Q: What does rev-vdW-DF2 give for the transition state for N diffusion into the stepped Ru(10$\bar{1}$5) surface (the most weakly bound atom of an adsorbed layer of 4.9 N atoms/nm² (5 per cell), with the others left on the surface, between its most stable site on the surface and that up to 2.15 Å deep)?
A: The h_N above the clean-surface top atomic plane is -0.68 Å, the shortest N–Ru distance is 1.84 Å, the r(N···N) to the closest other N in the layer is 2.92 Å and the N Bader charge is -0.91 e.